Simulation summary

Task: estimate the r2SCAN+SOC result for a (010)-oriented Ga2 Ge2 Sc1 Zr1 surface [Amm2] (film 5.8 angstroms in thickness) (remark: doubtful).
Answer: density of states within about 0.2 eV of the Fermi energy 0.465 states/eV per atom

Q: What does r²SCAN give for the (001) surface of NiSbSe [P213] (6.0 Å film)?
A: The density of states within about 0.2 eV of the Fermi energy is 0.731 states/eV per atom.

Task: estimate the LDA result for Ni3 Te2 [P21/m].
Answer: density of states within about 0.2 eV of the Fermi energy 0.895 states/eV per atom

Task: estimate the r²SCAN result for YB6 [Pm-3m].
Answer: density of states within about 0.2 eV of the Fermi energy 0.117 states/eV per atom